Calculated properties

AlNi3 (space group Pm-3m), random distribution of nickel vacancies, 5.8 per 100 lattice sites, or 8% of the Ni sites, begun with parallel moments, atoms at rest, averaged over directions / LDA + Kubo-Greenwood on PBEsol geometries (remark: spin-orbit coupling, which is left out, would probably raise it; any ferromagnetism of this host is weak, and may not be real) / residual resistivity of one spin channel alone (spin parallel to the starting moments): 73 μΩ cm / residual resistivity of one spin channel alone (spin antiparallel to the starting moments): 79 μΩ cm